DFT results

Q: What does PET-OMat-S (machine-learned potential) give for tetragonal K2LaReN4 [#82] (remark: doubtful: it relaxed to a cell whose proportions differ from the given one's by over 8%)?
A: The bulk modulus is 41 GPa.

Q: What does MACE-MPA-0 (machine-learned potential) give for rhombohedral Mn3Fe4 [#160] (remark: not the ground state)?
A: The bulk modulus is 140 GPa.

Q: What does PBEsol give for monoclinic InGa3N2As2 [#8]?
A: The bulk modulus is 85 GPa.

Q: What does PET-OMat-S (machine-learned potential) give for tetragonal Fe2Co2Pd [#139]?
A: The bulk modulus is 169 GPa.

Q: What does PBEsol give for Pt3Sn4 [C2/m]?
A: The bulk modulus is 119 GPa.

Q: What does PBEsol give for tetragonal Pd2Ag2Zn [#139]?
A: The bulk modulus is 148 GPa.

Q: What does r2SCAN give for HgMoNiIr [I4/mmm]?
A: The bulk modulus is 195 GPa.

Task: estimate the r2SCAN result for hexagonal Ni2Si [#189].
Answer: bulk modulus 221 GPa
As measured, Ni2Si (Pbnm, Pnma) has a bulk modulus of 147 GPa (third-order Birch-Murnaghan fit to 75 GPa, X-ray diffraction).